crystal, symmetry, system, theory, remark, result
cobalt monoboride, Cmcm, -, WC, -, density of states within about 0.4 eV of the Fermi level 0.458 states/eV per atom
orthorhombic lanthanum titanium trioxide, Pnma, "Mn substitutional on Ti (MnTi), site fraction 1/8", hybrid DFT (HSE06), "doubtful: the cells may be in different spin or electronic states, so their differences needn't come from the stated change", density of states within about 0.4 eV of the Fermi level 0.012 states/eV per atom
Ba₃Sr₂Al₅Sn, P6̄m2, -, DFT-PBEsol, doubtful, density of states within about 0.4 eV of the Fermi level 0.492 states/eV per atom
Ca₂Rh₃Ni, R3̄m, "Co substitutional on Ni (CoNi), site fraction 1/4", HSEsol, -, density of states within about 0.4 eV of the Fermi level 0.354 states/eV per atom; spin polarisation near the Fermi level -31.40 %; net spin moment of the cell 9.384 μB; largest spin moment on one atom 2.067 μB
ScPdNiGa, F4̄3m, "Hf substitutional on Sc (HfSc), site fraction 1/8", DFT-PBEsol, -, density of states within about 0.4 eV of the Fermi level 0.586 states/eV per atom
NbFeP, Pnma, -, PBEsol+SOC, -, density of states within about 0.4 eV of the Fermi level 0.505 states/eV per atom
Ta₂VN₃, P6̄m2, "C substitutional on N (C(N)) (next to 6 Ta), site fraction 1/12", DFT-PBEsol, -, density of states within about 0.4 eV of the Fermi level 0.270 states/eV per atom
Ti₄AlN₂O, Amm2, -, HSEsol, -, density of states within about 0.4 eV of the Fermi level 0.365 states/eV per atom
ZrNiCuAl, P-6m2, -, WC, -, density of states within about 0.4 eV of the Fermi level 0.576 states/eV per atom
La₂AuCu₂, P4/mbm, -, DFT (r2SCAN), -, density of states within about 0.4 eV of the Fermi level 0.722 states/eV per atom
Ge₂Si₃C₃, Amm2, "neutral antisite Si on the C sublattice (SiC) (site 2 of 2), 32-atom host supercell", DFT (r2SCAN), -, density of states within about 0.4 eV of the Fermi level 0.101 states/eV per atom
CaCu₂Sb₂O₄Se₂, C2/m, "Ge substitutional on Sb (GeSb), site fraction 1/8", rVV10, -, density of states within about 0.4 eV of the Fermi level 0.371 states/eV per atom
Ta₅Nb₃Ru, Imm2, -, BEEF-vdW, -, density of states within about 0.4 eV of the Fermi level 1.030 states/eV per atom
Co₂Ni₃PtSi₆, Pm, -, DFT (r2SCAN), -, density of states within about 0.4 eV of the Fermi level 0.255 states/eV per atom; energy of mixing from CoNi2Si3 and CoPt2Si3 in the P21/m structure 13.96 meV/atom
HfZrGe₂As₂, P4mm, -, optB88-vdW, -, density of states within about 0.4 eV of the Fermi level 0.345 states/eV per atom
FeAl₆, Cmcm, -, TM, -, density of states within about 0.4 eV of the Fermi level 0.334 states/eV per atom